{"compound": "LaOAt", "space_group": "P4/nmm", "system": "nanosheet, 1 ML", "method": "HSE06+D3", "electron affinity [eV]": 2.19}
{"compound": "(100) VHfO4 surface", "space_group": "C2/m", "system": "t_film = 18.1 Å", "method": "r2SCAN meta-GGA", "electron affinity [eV]": 4.24}
{"compound": "CaSb2F12", "system": "neutral missing F atom (V_F) (site 5 of 6) in a sheet, supercell size: 30 atoms", "method": "HISS", "remark": "doubtful", "electron affinity [eV]": 6.34}
{"compound": "(010) BaO3 surface", "space_group": "Aea2", "system": "t_film = 14.3 Å", "method": "DFT (PBEsol)", "electron affinity [eV]": 2.10}
{"compound": "(110) PtRb2H6 surface", "space_group": "Fm-3m", "system": "t_film = 8.9 Å", "method": "TPSS", "electron affinity [eV]": 1.26}
{"compound": "(010) disilver selenide surface", "space_group": "Pnma", "system": "t_film = 4.8 Å", "method": "HLE16", "electron affinity [eV]": 4.18}
{"compound": "(001) AgRb2PS4 surface", "space_group": "P-1", "system": "t_film = 10.1 Å", "method": "DFT (PBEsol)", "electron affinity [eV]": 1.79}
{"compound": "(010) GaBiSe3 surface", "space_group": "P2_1/m", "system": "t_film = 3.9 Å", "method": "DFT (PBEsol)", "electron affinity [eV]": 3.72}
{"compound": "ScBiSb2Se6", "system": "sheet", "method": "HSE06 hybrid DFT", "remark": "doubtful", "electron affinity [eV]": 4.38}
{"compound": "(100) AgNaF2 surface", "space_group": "R-3m", "system": "t_film = 13.6 Å", "method": "HISS+SOC", "electron affinity [eV]": 3.15}
{"compound": "MgGa2GeO6", "space_group": "C2/c", "system": "(110) surface, 12.9 Å film", "method": "r2SCAN meta-GGA", "electron affinity [eV]": 4.77}
{"compound": "YHBrI", "space_group": "P6_3mc", "system": "nanosheet, number of layers: 4", "method": "HISS", "remark": "doubtful", "electron affinity [eV]": 2.29}
{"compound": "(11-20) AuSrP surface", "space_group": "P-6m2", "system": "t_film = 8.6 Å", "method": "r2SCAN meta-GGA", "electron affinity [eV]": 3.08}
{"compound": "(11-20) ordered Cd0.75Zn0.25S0.5Te0.5 surface", "space_group": "P3m1", "system": "t_film = 6.4 Å", "method": "HSE06 hybrid DFT", "electron affinity [eV]": 3.54}
{"compound": "(001) Sr3Si2As4 surface", "space_group": "C2/c", "system": "t_film = 12.4 Å", "method": "DFT-LDA", "electron affinity [eV]": 3.14}
{"compound": "CdSn3Se4", "space_group": "R-3m", "system": "(10-10) surface, 4.8 Å film", "method": "DFT (PBEsol)", "electron affinity [eV]": 4.06}